First-principles data

When Rb2HCl (P4/mmm) is calculated with DFT (LDA), the bulk modulus is 18 GPa.

We ran PET-OMat-S (machine-learned potential) on NbAu4 (R-3m) and found that its formation energy is -0.03 eV per atom.